First-principles data

## amorphous indium gallium zinc oxide with an atomic ratio of In:Ga:Zn = 1:2:1, O atom (neighbours Ga at 1.82 Å (which has 4 O), Ga at 1.88 Å (4 O), In at 2.15 Å (5 O)), defect-free, quenched sample 7, 1 eV broadening, energy scale calibrated to ZnO's measured peak
r²SCAN with a full core hole results
remark: such values missed their lab check; a learned potential made the glass
photon energy at which the O K-edge absorption cross section first reaches 0.25 Mb: 532.29 eV
normalized first moment of the O K-edge XAS spectrum over 528–548 eV: 538.72 eV
photon energy of the 1st of 4 absorption maxima at the oxygen K edge: 533.5 eV
position of the 2nd of 4 oxygen K-edge absorption peaks: 537.2 eV
O K-edge XANES peak position (peak 3 of 4): 540.1 eV
O K-edge XAS peak position (4th of 4 peaks): 545.1 eV

## amorphous indium gallium zinc oxide with an atomic ratio of In:Ga:Zn = 1:4:1, O atom (of a hydroxyl; neighbours Ga at 1.94 Å (which has 5 O), In at 2.09 Å (5 O); H at 0.987 Å; 0.99 Å from the defect) at interstitial H (charge +1; as a hydroxyl; nearest metals Ga at 2.4 Å, Ga at 2.6 Å, In at 2.6 Å, Ga at 2.8 Å and Ga at 2.9 Å), 1 eV broadening, energy scale calibrated to ZnO's measured peak
r²SCAN with a full core hole results
remark: such values missed their lab check; a learned potential made the glass; includes a lasting rearrangement of the glass
photon energy at which the O K-edge absorption cross section first reaches 0.25 Mb: 533.05 eV
normalized first moment of the O K-edge XAS spectrum over 528–548 eV: 539.81 eV
photon energy of the 1st of 3 absorption maxima at the oxygen K edge: 534.5 eV
position of the 2nd of 3 oxygen K-edge absorption peaks: 538.8 eV
O K-edge XANES peak position (peak 3 of 3): 541.5 eV